r2SCAN+rVV10 predicts that the reaction Ni(en)* + 2 Cl* → NiCl2(en)(g) (en = ethylenediamine) at the added Ni atom (originally bonded to 4 Cl) on NiCl₂ (10-14) with one NiCl₂ unit added (1.44 nm² cell) (remark: not checked against measurements) has a desorption energy (E_des) of the etch product of 2.08 eV. r²SCAN predicts that ZrO₂ (polar orthorhombic, No. 29) doped with Al and Ta on 6.25% and 6.25% of the cation sites respectively ((001) film at 0% biaxial strain, one quasi-random Zr28Al2Ta2O64 cell, uniform polarization reversal with the polar and spacer layers swapping roles) (remark: not checked against measurements) has an E_reversed − E_initial (dopants fixed in place) of 8.5 meV per formula unit and a Ps = ΔP/2 along the c axis of 43.2 μC/cm2. r²SCAN gives an O atom (bonded to 4 In; 3.36 Å from the defect) at an O vacancy (charge 0; the missing O was bonded to 3 In; nearest metals In at 1.7 Å, In at 2.3 Å, In at 2.5 Å, In at 3.0 Å and In at 3.2 Å) in amorphous In-Zn oxide (In:Zn = 2:1) (remark: such values missed their lab check; a learned potential made the glass; the structure isn't a minimum in HSE06) a ¹⁷O quadrupole coupling constant (C_Q) of 2.69 MHz and an electric-field-gradient (EFG) asymmetry η of 0.47. RPBE on r2SCAN geometries predicts that Pd impurity in RhSi (Pnma) (rich limits set by the pure elements or spontaneous vacancies, ignoring other compounds) (remark: the same calculation in r2SCAN missed its lab check) has an equilibrium activation energy for diffusion by the Si vacancy mechanism, relative to its most stable site (Rh-rich limit) of 2.16 eV and a Q (V_Si mechanism, equilibrium, Si-rich, from the most stable site) of 6.90 eV. r2SCAN+rVV10 predicts that interstitial Ru in Al4Sb3As (P-43m) (an ordered alloy) has a nearest-neighbour distance dNN of Ru (neighbour: Al), charge 0 of 2.67 Å and a nearest-neighbour distance dNN of Ru (neighbour: Al), charge -1 of 2.50 Å. HISS gives a single H substituting for one O in amorphous In–Ti oxide of composition In:Ti = 5:1 (remark: a learned potential made the glass; not checked against measurements; in r2SCAN it would probably ionise first at some sites) a standard deviation over sites of the lowest single-hop barrier, charge +1, from H on metal to a hydroxyl of 0.53 eV and a standard deviation among sites of the lowest barrier to a single H jump between cations, q = +1 of 0.77 eV. r2SCAN on r2SCAN+rVV10 geometries predicts that an unsupported (110) nanosheet comprising 8 cationic layers of m-Hf₀.₅Zr₀.₅O₂ (P21/c) (Hf and Zr in alternate planes, with 3 NH3 taken up on each face per 38 Å² cell) (remark: not checked against measurements) has a surface energy per unit area (mean of both faces, relative to the crystal and free NH3 at 0 K) of 0.31 J/m^2, an E_rel w.r.t. monoclinic P21/c bulk and NH₃(g) at 0 K of 93.3 meV per cation, an energy of the uncleaved crystal above the bulk monoclinic phase (space group P21/c) of 0.3 meV per cation and a ΔE_ads per NH₃ vs. the bare slab (exothermic if negative) of -1.004 eV. LAK on r2SCAN geometries gives an O atom (bonded to 1 In and 2 Ga; 3.93 Å from the defect) at interstitial H (charge +1; as a hydroxyl; nearest metals Zn at 2.2 Å, Zn at 2.4 Å, Ga at 2.4 Å, In at 2.7 Å and Zn at 2.8 Å) in amorphous 1:3:6 indium-gallium-zinc oxide (remark: such values missed their lab check; a learned potential made the glass) a ¹⁷O quadrupole coupling constant (C_Q) of 4.88 MHz. r2SCAN ΔSCF on r2SCAN+rVV10 geometries gives a C atom (bonded to 3 H and Ga; one of 2 alike) of intact adsorbed GaMe3 on ZrO₂(-111) (monoclinic, clean surface) (coverage 0.75 per nm²) (remark: its lab check passed, but had no case like this) a C 1s core ionization energy (relative to the vacuum level of the surface with no adsorbate, calibrated using one experimental peak) of 288.53 eV. LDA on r2SCAN+rVV10 geometries gives a shorted capacitor of wurtzite AlN (0001) between Pt(111) electrodes (8 cation planes thick, fcc Pt strained to fit the film, abrupt single-domain model, with 1/3 N removed and 1/3 O added for each outermost cation at its top interface, polarized toward the top interface) (remark: not checked against measurements; an electrode reconstructed; an electrode reconstructed in the reference capacitor) a shift in the top-electrode electron injection barrier, referenced to the stoichiometric interface of -0.72 eV. r2SCAN+rVV10 + harmonic transition-state theory on rescaled r2SCAN geometries and vibrations gives interstitial C (Cᵢ) diffusion in V₂N (P-31m) (on the way C takes a site of N and pushes that atom out, in the fastest direction, along [001]) (remark: not checked against measurements; the lowest interstitial has a host atom off its site, which may take a high barrier to reach; in the undisturbed crystal it would dissolve less, bind to vacancies more strongly and perhaps move faster; one saddle of the network is mostly a move of host atoms, with an assumed prefactor) a common logarithm of the diffusion constant in m² s⁻¹ at 100 °C of -41.6, a common logarithm of the diffusion constant in m² s⁻¹ at 400 °C of -26.0, a common logarithm of the diffusion constant in m² s⁻¹ at 800 °C of -18.8, an effective activation energy of diffusivity, −kB d(ln D)/d(1/T), at 400 °C of 2.58 eV and a log₁₀[D₀/(m² s⁻¹)] at 400 °C of -6.7. r2SCAN+rVV10 gives the etch step (*Si)3SiBr + HF(g) → (*Si)2SiBrF + *SiH (HF breaking the Si-Si back bond) on bromine-terminated silicon (111) with one Si-Br bond per top-layer atom (1.15 nm² cell) (remark: other bonds change too) a ZPE(TS) − ZPE(adsorbed reactant) of -0.11 eV and a zero-point correction to the barrier measured from the separated reactants of -0.08 eV. rev-vdW-DF2 predicts that Cu(hfac)2 adsorbed on Al/Cu-terminated θ-CuAl2(101) (hfac: hexafluoroacetylacetonate) (remark: this method missed its lab check; a bond is so stretched that an adsorbate may be little more than its pieces; some starts fell apart, so it may be short-lived) has a ΔE_ads (negative for stable adsorption) of -3.84 eV and a ΔEf (vs. Cu(s), H₂O(g), CH₄(g), HF(g), H₂(g)) of 16.71 eV. optB86b-vdW predicts that a bilayer of SnSSe (S-Sn-Se from the bottom) on SnSSe (Se-Sn-S from the bottom) sliding from AcB CbA to AcB AcB stacking (sites lettered from the bottom, anions in capitals) (remark: not checked against measurements; sensitive to the choice of valence shells) has an interlayer binding energy (in AcB AcB stacking) of 20.64 meV/Å², a sliding barrier (out of AcB AcB stacking) of 34.54 meV per unit cell, a sliding barrier per area (out of AcB AcB stacking) of 2.835 meV/Å², a sliding barrier (out of AcB CbA stacking) of 8.92 meV per unit cell and a peak interlayer shear stress (out of AcB AcB stacking) of 555 MPa. RPBE on rescaled r2SCAN geometries gives a free-standing wire, 0.86 nm across and running along [110], of Al₃Ti (I4/mmm) (D022 structure, 20 atoms per repeat, as Al15Ti5) a largest local magnetic moment on any atom of 1.34 μ_B, an algebraically smallest magnetic moment on any atom (largest moment defined as positive) of -0.84 μ_B and a signed sum of atomic magnetic moments in the 20-atom cell of 1.11 μ_B. LAK on r2SCAN geometries predicts that a Ga atom (bonded to 4 O; 3.93 Å from the defect) at interstitial H (charge -1; as H on metal; nearest metals Ga at 1.5 Å, In at 2.3 Å, Ga at 3.4 Å, Ga at 3.7 Å and Zn at 3.8 Å) in amorphous 3:2:1 indium-gallium-zinc oxide (remark: such values missed their lab check; a learned potential made the glass; usually not the lowest form at this charge; includes a lasting rearrangement of the glass) has a ⁷¹Ga C_Q of 13.7 MHz.